Calculated properties

M-type lutetium orthotantalate (C2/c), rhenium at the lutetium position (Re_Lu), 1 in 4; mBEEF; theoretical width of the largest electronic gap close to EF 2.288 eV; theoretical energy gap between occupied and unoccupied states 0.607 eV
MgPb2S2Se (I4/mmm), antimony at the selenium position (Sb_Se), 1 in 5; DD-RSH-CAM (remark: doubtful: the run may have ended in a false, metastable or unconverged electronic or spin state); theoretical width of the largest electronic gap close to EF 0.964 eV; net spin magnetization integrated over the cell 0.250 Bohr magnetons; largest atomic spin magnetic moment 0.084 Bohr magnetons
PtS (platinum monosulfide) (P4_2/mmc); HSE06; theoretical width of the largest electronic gap close to EF 1.631 eV; theoretical energy gap between occupied and unoccupied states 1.631 eV [lab value: optical gap 0.8 eV (tetragonal, B17, polycrystal)]
Ga4Al3As7 (P1), Pb substituting for Al (site 2 of 2), 1 in 6; DD-r2SCANH (remark: doubtful: a hybrid seldom loses a moment, so this one has probably kept a false state from its start); theoretical width of the largest electronic gap close to EF 1.016 eV; theoretical energy gap between occupied and unoccupied states 0.000 eV; net spin magnetization integrated over the cell 0.000 Bohr magnetons; largest atomic spin magnetic moment 0.000 Bohr magnetons